Formula, System, Theory, Remark, "Baseline mean ICOHP per surviving Si–Si back bond, prior to modification, surface Si that goes on to bond 1 added H [eV]", "Mean ICOHP of the intact Si–Si back bonds after modification, for surface Si bonded to 1 added H [eV]"
"Si(110), with one H on each top Si atom, after adsorbing 4.8 HCl per nm²", 1.25 nm² cell, r²SCAN+rVV10, "a rebuilt layer, which a real surface needn't reach; from a provisional projection", -5.53, -5.62